Calculated properties

r2SCAN on r2SCAN+rVV10 geometries gives intact adsorbed Hf(OMe)4 on TiN(111) with a complete NH monolayer at the would-be N positions (at a coverage of 1.08/nm²) (remark: an idealized termination) a work function with the adsorbate present of 4.08 eV.